GGA-PBEsol gives Sb substituting for Si in Ir4SiGe3 in R3 (1 in 4) a lattice parameter a of 6.897 Å, a cell length c of 8.403 Å, an average distance from the dopant site to its 13 nearest neighbors of 2.875 Å and a relative change in mean atomic volume of 2.385 %.
PET-OMAD-S+D3(BJ) (machine-learned potential) gives trigonal AlB2P3 in P3m1, trigonal a V/N of 13.8 Å3/atom.